First-principles data

| Formula | Space group | Case | Functional | Remark | Result |
|---|---|---|---|---|---|
| HfNbTi2O8 | Cmm2 | at 2.5 GPa | PET-OMat-S (machine-learned potential) | - | average volume per atom 11.5 Å³/atom |
| In3V3N8 | Pm | +1.2% biaxial strain in the (001) plane | PET-OMAD-S (machine-learned potential) | - | average volume per atom 14.6 Å³/atom |
| Nb3ZrC4 | #166 | - | DFT (r2SCAN) | - | near-Fermi-level density of states (DOS, window half-width ≈ 0.2 eV) 0.314 states/eV per atom |
| AlGaInP3 | #44 | - | rSCAN | doubtful: it includes the strain energy of another functional's geometry | E_form -0.54 eV atom⁻¹ |